cubic indium oxide, N_O–V_In complex, on the In site with 6 O neighbours at a mean 2.19 Å, net spin 1 μB at charge +1 and 2 μB at charge 0, in a metastable form at charge +1
functional: DD-r2SCAN + one-dimensional multiphonon theory with HSE06 coupling
remark: one charge is never the lowest (negative U); from an extrapolated curve; other routes probably dominate; such values missed their lab check badly, and real capture can be far faster
direct multiphonon electron capture cross-section at 300 K, charge state +1: 1.6e-15 cm²

amorphous InGaZnO4 quenched at 270 K/ps, O atom (bonded to 1 In, 1 Ga and 2 Zn; 3.08 Å from the defect) at an O vacancy (charge +2; the missing O was bonded to 1 In, 1 Ga and 1 Zn; nearest metals Zn at 1.9 Å, In at 2.2 Å, Zn at 2.5 Å, Ga at 3.1 Å and Zn at 3.4 Å)
functional: DFT (r2SCAN)
remark: not checked against measurements; a learned potential made the glass; includes a lasting rearrangement of the glass; without the cell's charged background, about 0.2 eV higher per unit of positive charge; with the core hole its sign may differ
initial-state O 1s binding energy relative to the average for oxygen in the defect-free film: 0.41 eV
ΔEB(O 1s, initial state) with respect to the same site in the defect-free cell: 0.10 eV

reaction of adsorbed Al(CH3)3 with adsorbed MoF5 to form adsorbed Al(CH3)3F and MoF4 on Mo(110)
functional: RPBE//rev-vdW-DF2
remark: only an estimate, as no saddle converged; further bonds break past the saddle
barrier height from the separately adsorbed reactants: 0.95 eV

beta-silicon nitride, point defect Hg_Si, charge 0, spin 1, about Cs symmetry, nucleus: Si with 4 N at 1.71 to 1.73 Å, 1.73 Å from the atom with the most spin
functional: DD-PBE0 on HSE06 geometries
remark: the isotropic part lacks core polarization
²⁹Si Fermi contact term: 13.7 MHz
silicon-29 dipolar hyperfine coupling constant (A∥ − A_iso)/2: 0.15 MHz

TiSi2(001) (Strukturbericht C54, clean surface), C atom (in C6H18HfN3; bonded to 3 H and N; C-N 1.45 Å) of reacted HfCp(NMe2)3 (split into C6H18HfN3 (on Si and Ti) and C5H5 (on Ti)), coverage 0.64 per nm²
functional: r2SCAN ΔSCF on r2SCAN+rVV10 geometries
remark: not checked against measurements; the thin slab distorts; the surface is metastable, as it has a lower form; other products may be lower
initial-state part of the C 1s shift (relative to C bonded to 3 H and N in gaseous HfCp(NMe2)3, after adding the adsorbate-free surface's work function): 1.19 eV

C2H4* dissociation to CH2CH* + H* at the (100) surface of rhodium
functional: optB88-vdW//rev-vdW-DF2
remark: the same calculation in rev-vdW-DF2 missed its lab check
Ea from the adsorbed reactant: 0.52 eV
transition-state level on the energy profile, with the gas-phase reactant as zero: -0.88 eV

wurtzite gallium nitride, B_Ga–Ca_Ga complex, net spin 1 μB at charge 0 and 0 μB at charge -1
functional: hybrid DFT (HSE06)
remark: such energies were too low in their lab check
photon energy of vertical emission on electron capture at charge 0, if radiative: 1.40 eV
vertical photoionization energy for electron emission from charge state -1: 2.86 eV
photon energy of vertical emission on hole capture at charge -1, if radiative: 0.35 eV
vertical photoionization energy for hole emission from charge state 0: 1.82 eV

zinc-blende aluminum arsenide, Si_Al–Si_Al complex, charge 0, Cs symmetry, local vibrational mode: the 4th highest of 6 found about its light atoms, mostly of atoms other than the defect's Si and Si, in a phonon gap
functional: DFT (r2SCAN)
remark: the defect has a further local mode, which wasn't calculated
squared amplitude of the normalised mass-weighted eigenvector on one Al atom at a distance of 2.98 Å from the defect Si: 0.31
squared amplitude of the normalised mass-weighted eigenvector on one Al atom at a distance of 2.96 Å from the defect Si: 0.30
normalised kinetic energy distribution (KED) weight of the As atom contributing more to the mode out of 2 nearby: 0.09
modal KE fraction (nearby As, lower value of 2): 0.09
fraction of the mode's kinetic energy on the defect Si atom that is farther from its nearest As: 0.02

GaSb (F-43m) with C on 3.12% of the Sb sites (5.5×10²⁰ cm⁻³), periodic array of neutral dopants, at the undoped r2SCAN+rVV10 lattice, no spin-orbit coupling
functional: DFT (r2SCAN)
remark: not checked against measurements
Fermi level position below the valence band maximum: 0.227 eV

interstitial Cl near the a-Al2O3/a-InGa3Zn2O8 interface, 1.3 Å into the amorphous InGa3Zn2O8 from interface 2, bonded to 1 Ga + 1 In + 1 Zn at charge +1, bonded to 1 Ga + 1 Zn at charge -1
functional: hybrid DFT (HSE06)
remark: one site in one model; a metastable level; the glass itself may hold the carrier; includes a wider rearrangement of the stack; involves a charge at which the stack's own anions bond to each other; the defect moves or rebonds away from this site; not converged with the cell's size; this method missed its lab check; includes rebonding
configuration-coordinate difference ΔQ between the +1 and 0 charge states: 12.6 amu^½ Å

reaction Ti(N(CH3)2)4(g) + SiH3CH3(g) → TiSi(s) + 4 CH3NCH2(g) + 3 H2(g) + CH4(g)
functional: ωB97M-V with measured sublimation enthalpies and rev-vdW-DF2's formation energy of the solid
remark: this method missed its lab check
heat of reaction at 298 K (ΔH): 3.45 eV

gas-phase abstraction Ru(C6H6)(chd) + F → Ru(cyclo[CH2CHCHCHCHCH])(C6H6) + HF, chd: 1,3-cyclohexadiene
functional: PBE0-D3(BJ)//ωB97X-D3(BJ)
remark: the same calculation in ωB97M-V missed its lab check on transition metals' reaction enthalpies
enthalpy change of the reaction at 298 K: -201.3 kJ/mol

bare Ta(110) substrate, ordered monolayer of the carboxylic acid C13H23F3O2 (R-COOH → RCOO* + ½ H2, R = 12,12,12-trifluorododecyl), 3.72 molecules per nm², 2 per cell
functional: BEEF-vdW on rev-vdW-DF2 geometries
remark: not checked against measurements; a carboxylate has bent over, and binds through its carbon too
average reaction energy per adsorbate (uncoated surface and gas as reference, negative = favourable): -3.80 eV

amorphous ternary oxide containing indium and zinc in a mole ratio of 2 to 1, O atom (bonded to 3 In and 1 Zn at 1.98 to 2.22 Å), defect-free, quenched sample 4
functional: LAK on r2SCAN geometries
remark: such values missed their lab check; a learned potential made the glass
C_Q (e²qQ/h) of ¹⁷O: 0.56 MHz

HfZrO4 (Pc), Sr on Hf's site next to Ti on Hf's site, polar orthorhombic phase, Hf and Zr in alternate (001) planes, charge -1, spin 1/2, about C1 symmetry, nucleus: Zr with 7 O at 2.02 to 2.30 Å, 3.97 Å from the atom with the most spin
functional: hybrid DFT (HSE06)
remark: this charge is never the stable one; the isotropic part lacks core polarization
axial hyperfine parameter b of ⁹¹Zr (defined by A∥ = a + 2b): -5.29 MHz

cyclo[C(CH2CH3)CH2CH2CHCH](ads) → EtCpH(ads) + H(ads) on iridium(100), EtCpH: 1-ethylcyclopentadiene
functional: optB88-vdW//rev-vdW-DF2
remark: not checked against measurements
reaction energy relative to isolated adsorbed species, without coadsorbate interactions: -0.81 eV